DFT results

| Compound | Symmetry | Case | Theory | Nearest-neighbor distance averaged over all atoms [angstrom] | Mean Cd-site bond distance (CN = 6) [angstrom] |
|---|---|---|---|---|---|
| Mg4CdO5 | C2/m | on the lattice of Mg4ZnO5 | r²SCAN | 2.036 | 2.232 |